Computed values

According to RPBE//rev-vdW-DF2, AlF2I adsorbed on Al-terminated D023-ZrAl3(110) (remark: the same calculation in rev-vdW-DF2 missed its lab check) has an adsorption energy E_ads (negative = bound) of -1.71 eV and a formation energy (reference phases: Al(s), HF(g), HI(g), H2(g)) of -4.95 eV.